crystal	symmetry	functional	shear modulus of elasticity [GPa]	elastic modulus [GPa]	observed
Sr4CdO5	I4/m, No. 87	r2SCAN meta-GGA	55	139	-
NiMnSc2O6	P21/c	r2SCAN meta-GGA	95	246	-
vasilite (Pd16S7)	-	r2SCAN meta-GGA	35	97	-
Ti3GeN2	P63/mmc, No. 194	r2SCAN meta-GGA	125	312	-
half-Heusler LiZnAs	F-43m	r2SCAN+rVV10	48	115	-
LiSc3S4	Cmmm, No. 65	r2SCAN meta-GGA	60	146	-
Ti4GaC3 MAX phase	-	r2SCAN meta-GGA	148.9	353	-
Zr2FeGe2	C2/m, No. 12	r2SCAN meta-GGA	80	200	-
CaZr2Rh3	P4/mmm, No. 123	r2SCAN meta-GGA	43	115	-
Ba2ZnSb2	Ibam, No. 72	r2SCAN meta-GGA	19	49	-
Y3GaC	Pm-3m	r2SCAN meta-GGA	71	167	-
HfZr2Ni	Cmcm, No. 63	r2SCAN meta-GGA	39	104	-
AgCuZnSiTe4	I-4, No. 82	r2SCAN meta-GGA	23	59	-
Sr3CoN3	P63/m, No. 176	r2SCAN meta-GGA	37	93	-
ZnAs2	P21/c, No. 14	r2SCAN meta-GGA	35	87	-
Bi4CdSe7	P21/m, No. 11	r2SCAN+rVV10	18	48	-
Tl3BS3	P21/m, No. 11	r2SCAN+rVV10	9	23	-
CaRuO3	Pnma, No. 62	r2SCAN meta-GGA	83	219	-
K2GeSe4	P21/c, No. 14	r2SCAN+rVV10	8	20	-
Sc3Cu4Ge4	Immm, No. 71	r2SCAN meta-GGA	72.2	180	-
Hf2AsO2	I4/mmm, No. 139	r2SCAN meta-GGA	82	213	-
cubic TiC	-	r2SCAN+rVV10	196	472	shear modulus = 182 GPa (cubic, polycrystal, 293 K, isotropic average from single-crystal data), Young's modulus = 451 GPa (NaCl type, 298 K)
K2Cu3US5	Cmcm, No. 63	r2SCAN+rVV10	24	60	-
C6Te2F12	P21/c, No. 14	r2SCAN meta-GGA	4	9	-